NH₂NH on acac-precovered Ru(0001) (2.5 acac/nm²), 1.59 nm² cell, acac: acetylacetonate by RPBE//rev-vdW-DF2 (remark: the same calculation in rev-vdW-DF2 missed its lab check on clean surfaces) => formation energy referenced to gas-phase NH₃ and H₂ 1.04 eV
Cd⁺ production in the gas phase through e⁻ + CdCl → Cd⁺ + Cl + 2e⁻ by CCSD(T)//ωB97X-D3(BJ) (remark: not checked against measurements) => reaction threshold energy from thermochemistry at 0 K 10.76 eV